[r²SCAN] 3C-SiC (space group F-43m), Ti on C's site, charge +1, 1 unpaired electron, Ti relaxed off the site, like an interstitial beside a vacancy: smallest eigenvalue of the on-site force-constant matrix of Ti = 11.3 eV/Å², middle eigenvalue of the on-site force-constant matrix of Ti = 31.5 eV/Å², on-site IFC of Ti (stiffest axis) = 31.5 eV/Å²